{"formula": "Cu3Si4O10(OH)2", "sg": "P-1", "xc": "r²SCAN+U+rVV10", "remark": "the magnetic order is undecided", "net spin moment [μB/atom]": 0.05}
{"formula": "RaSnWO6", "sg": "P-1, #2", "xc": "DFT-r2SCAN", "net spin moment [μB/atom]": 0.00}
{"formula": "Co2VSi", "sg": "P6_3/mmc, #194", "xc": "DFT-r2SCAN", "remark": "the magnetic order is undecided", "net spin moment [μB/atom]": 0.00}
{"formula": "HfNbC2", "sg": "R-3m", "xc": "DFT-r2SCAN", "net spin moment [μB/atom]": 0.00}
{"formula": "Y2TaPdS6", "sg": "P-1, #2", "xc": "r²SCAN+rVV10", "remark": "the magnetic order is undecided", "net spin moment [μB/atom]": 0.03}
{"formula": "Co2PdS4", "sg": "Imma, #74", "xc": "DFT-PBEsol", "net spin moment [μB/atom]": 0.00}
{"formula": "CoC", "sg": "P-3m1, #164", "xc": "r²SCAN+rVV10", "remark": "the magnetic order is undecided", "net spin moment [μB/atom]": 0.89}
{"formula": "B8O3S6", "sg": "C2", "xc": "r²SCAN+rVV10", "net spin moment [μB/atom]": 0.00}
{"formula": "KCuCl3", "sg": "Ibam, #72", "xc": "r²SCAN+U", "net spin moment [μB/atom]": 0.00}
{"formula": "Cu4O4TeS", "sg": "P4/mmm, #123", "xc": "r²SCAN+rVV10", "remark": "the magnetic order is undecided", "net spin moment [μB/atom]": 0.16}
{"formula": "Pd3Tl", "sg": "P6_3/mmc, #194", "xc": "DFT-r2SCAN", "net spin moment [μB/atom]": 0.00}
{"formula": "Sc2In2N3", "sg": "P-4m2", "xc": "DFT-r2SCAN", "net spin moment [μB/atom]": 0.00}
{"formula": "K2NaSbCl6", "sg": "P2_1/c, #14", "xc": "HSEsol", "net spin moment [μB/atom]": 0.00}
{"formula": "Ti2GeO2", "sg": "C2/m, #12", "xc": "DFT-r2SCAN", "remark": "the magnetic order is undecided", "net spin moment [μB/atom]": 0.05}
{"formula": "Al2C", "sg": "Pa-3", "xc": "DFT-r2SCAN", "net spin moment [μB/atom]": 0.00}
{"formula": "Ni3O4", "sg": "Cmmm, #65", "xc": "r²SCAN+U", "net spin moment [μB/atom]": 0.00}
{"formula": "AgGaNb2S5", "sg": "P31m, #157", "xc": "r²SCAN+rVV10", "net spin moment [μB/atom]": 0.00}
{"formula": "E-type Gd2Si2O7", "sg": "Pnma, #62", "xc": "DFT-r2SCAN", "remark": "the magnetic order is undecided", "net spin moment [μB/atom]": 0.00}
{"formula": "Zn3MoO5", "sg": "P6_3/mmc, #194", "xc": "DFT-r2SCAN", "net spin moment [μB/atom]": 0.00}
{"formula": "CaSeO4", "sg": "C2/c, #15", "xc": "DFT-r2SCAN", "net spin moment [μB/atom]": 0.00}
{"formula": "K4AgCuSiF12", "sg": "I41md", "xc": "r²SCAN+U+rVV10", "net spin moment [μB/atom]": 0.00}
{"formula": "CsKSe", "sg": "Pnma, #62", "xc": "DFT-r2SCAN", "net spin moment [μB/atom]": 0.00}
{"formula": "rock-salt LaSb", "sg": "Fm-3m", "xc": "DFT-r2SCAN", "net spin moment [μB/atom]": 0.00}
{"formula": "TiIBr", "sg": "P3m1, #156", "xc": "r²SCAN+D4", "remark": "the magnetic order is undecided", "net spin moment [μB/atom]": 0.00}